[PBE+SOC] intermetallic In5Sn in R32, No. 155, +2% biaxial strain in the (0001) plane (remark: doubtful: the k-mesh, or the interpolation on it, may be too coarse): D(E) averaged from about 0.2 eV below to about 0.2 eV above E_F = 0.519 states/eV per atom
[DFT (r2SCAN)] CrTe2, sheet, -1.6% uniaxial strain along a shortest lattice vector: D(E) averaged from about 0.2 eV below to about 0.2 eV above E_F = 0.390 states/eV per atom, spin polarisation near the Fermi level = 49.48 %, largest single-site spin moment (m_max) = 2.983 Bohr magnetons
[DFT (PBEsol)] platinum (Pt) in Fm-3m, No. 225: D(E) averaged from about 0.2 eV below to about 0.2 eV above E_F = 1.804 states/eV per atom, mean carrier speed at the Fermi energy = 4.308 10⁵ m/s, VRH shear modulus G = 63.87 GPa, Young's modulus (Voigt–Reuss–Hill average) = 178.2 GPa, elastic stiffness coefficient c12 = 251.8 GPa, elastic stiffness coefficient c44 = 76.35 GPa; vs measured: shear modulus = 64.2 GPa, Young's modulus = 173 GPa (293 K, 99.9% Pt), C12 = 251 GPa (fcc), C44 = 76.5 GPa (fcc)
[DFT (PBEsol)] intermetallic Cu2AgSn2 in P3m1, No. 156: D(E) averaged from about 0.2 eV below to about 0.2 eV above E_F = 0.341 states/eV per atom